triclinic TlCu2OsCl8 [P-1, triclinic] | r2SCAN+U+rVV10 | Tl 6s projected DOS at the Fermi level (states/eV per Tl atom) 0.005 | Tl 6p projected DOS at the Fermi level (states/eV per Tl atom) 0.007 | Cu 3d projected DOS at the Fermi level (states/eV per Cu atom) 0.49 | Os 5d projected DOS at the Fermi level (states/eV per Os atom) 0.28 | Cl 3p projected DOS at the Fermi level (states/eV per Cl atom) 0.10
tetragonal La4PTe3 [I4/mmm, tetragonal] | r2SCAN+rVV10 | La 5d PDOS per atom integrated over occupied states 2.1 | La 4f PDOS per atom integrated over occupied states 0.2 | band center ε_4f − E_F of occupied La states -2.19 eV | P 3p PDOS per atom integrated over occupied states 3.8 | band center ε_3p − E_F of occupied P states -2.66 eV | Te 5s PDOS per atom integrated over occupied states 1.6
tetragonal Nb2CoIr9 [P4/mmm, tetragonal] | r²SCAN | bare plasma frequency ω_pl 4.58 eV | √⟨v_F²⟩ 4.47 ×10⁵ m/s | product of resistivity and mean free path 11.3 ×10⁻¹⁶ Ω m² | minimum unscreened plasma frequency 3.07 eV | maximum plasma energy ħω_p 5.17 eV | ρλ product along the best axis 8.83 ×10⁻¹⁶ Ω m²
tetragonal Cs3PtO4 [I4/mmm, tetragonal] | r²SCAN | average Bader volume per Cs atom 33.2 Å³ | average Bader volume per Pt atom 20.2 Å³ | average Bader volume per O atom 16.2 Å³
Hf2ZrPd4Sb4 [I-42m] | HSE | theoretical minimum vertical gap between the valence and conduction bands 1.25 eV | theoretical band gap in the presence of spin-orbit coupling 0.92 eV | theoretical smallest same-k valence-to-conduction gap with SOC 1.22 eV
trigonal Mg7IrPt2 [P3m1, trigonal] | r²SCAN | ħω_p (intraband, unscreened) 5.05 eV | lowest of the three principal unscreened plasma energies 4.34 eV | energy of the lowest plasmon mode 6.79 eV | localized surface plasmon resonance quality factor −ε_1/ε_2 at 633 nm 0.69 | solar absorptance α_s (opaque) 32 % | luminous transmittance of a 10 nm thick film 26 %
monoclinic Sr5Ge2N6 [C2/c, monoclinic] | r²SCAN | elastic constant C44 40.1 GPa | elastic constant C55 45.3 GPa | elastic constant C66 38.7 GPa | elastic constant C15 -0.6 GPa | elastic constant C25 -5.2 GPa | elastic constant C35 -17.2 GPa
monoclinic BaYAuTe3 [P21/m, monoclinic] | r2SCAN+rVV10 shifted to the HSE06 gap | real part of the refractive index for E ∥ b at 589 nm 3.31 | real part of the refractive index at 589 nm with the electric field 35° off the a axis 3.31 | refractive index at 589 nm at 50° to the c axis 3.47
tetragonal Ni2ZnAl [P4/mmm, tetragonal] | r²SCAN | reflectance dip wavelength 400 nm | reflectance at the dip minimum 29 %
tetragonal Hf3PdPt12 [P4/mmm, tetragonal] | r²SCAN | average Bader volume per Hf atom 11.2 Å³ | average Bader volume per Pd atom 14.3 Å³ | average Bader volume per Pt atom 17.2 Å³
monoclinic CsSrTaO4 [P21/m, monoclinic] | r²SCAN | m_h* (∥ b) 2.0 mₑ
monoclinic HoP5 [P21/m, monoclinic] | r²SCAN | energy separation between the two highest valence bands 0.19 eV
tetragonal PuNBr [P4/nmm, tetragonal] | r2SCAN+rVV10 | Pu 6d PDOS per atom integrated over occupied states 1.6 | occupied Pu 6d band centre relative to the VBM -3.81 eV | Pu 5f PDOS per atom integrated over occupied states 5.0 | occupied Pu 5f band centre relative to the VBM -1.59 eV | N 2p PDOS per atom integrated over occupied states 3.7 | occupied N 2p band centre relative to the VBM -3.08 eV
orthorhombic Sc3Zn9Al2 [Immm, orthorhombic] | r²SCAN | bare plasma frequency ω_pl 4.18 eV | √⟨v_F²⟩ 5.50 ×10⁵ m/s | product of resistivity and mean free path 16.4 ×10⁻¹⁶ Ω m² | minimum unscreened plasma frequency 3.76 eV | maximum plasma energy ħω_p 4.78 eV | ρλ product along the best axis 13.0 ×10⁻¹⁶ Ω m²
orthorhombic H2I3 [Fdd2, orthorhombic] | r2SCAN+rVV10 | DOS at E_F with SOC 0.45 per eV per atom
monoclinic CsScP2S7 [C2, monoclinic] | r2SCAN+rVV10 | effective mass of electrons normal to the (100) plane 0.52 mₑ | electron effective mass along b 0.75 mₑ | m_e*[001] 7.7 mₑ
orthorhombic BaCuAmS3 [Cmcm, orthorhombic] | r²SCAN | saturation magnetization 0.49 T | spin polarization at E_F 100 %
Ir2ZrIn [I4/mmm] | r²SCAN | In 5p PDOS per atom integrated over occupied states 2.3 | band center ε_5p − E_F of occupied In states -3.93 eV
tetragonal InTe [P4/m, tetragonal] | r2SCAN+rVV10 | In 5s projected DOS at the Fermi level (states/eV per In atom) 0.17 | In 5p projected DOS at the Fermi level (states/eV per In atom) 0.092 | Te 5s projected DOS at the Fermi level (states/eV per Te atom) 0.029 | Te 5p projected DOS at the Fermi level (states/eV per Te atom) 0.22
tetragonal ZrCo2Ni4 [I4/mmm, tetragonal] | r²SCAN | colour parameter L* 83 | redness (a*) 0.00 | CIELAB yellow-blue coordinate b* 0.00 | CIELAB chroma C* 0.00
trigonal NaAcRuH6 [P3m1, trigonal] | HSE | theoretical minimum vertical gap between the valence and conduction bands 2.56 eV | theoretical band gap in the presence of spin-orbit coupling 2.53 eV | theoretical smallest same-k valence-to-conduction gap with SOC 2.53 eV
tetragonal ThCr2Si2 [I4/mmm, tetragonal] | r²SCAN | ε_2^inter(0.5 eV) 15 | ε_2^inter(0.75 eV) 8.3 | ε_2^inter(1 eV) 13 | ε_2^inter(1.25 eV) 23 | ε_2^inter(1.5 eV) 20 | ε_2^inter(2 eV) 23
hexagonal Ti2Co3Si [P63/mmc, hexagonal] | r²SCAN | average volume per atom 12.1 Å³/atom
La3Pd2Sn4 [C2/m] | r²SCAN | mean interband ε″ (800–2500 nm) 24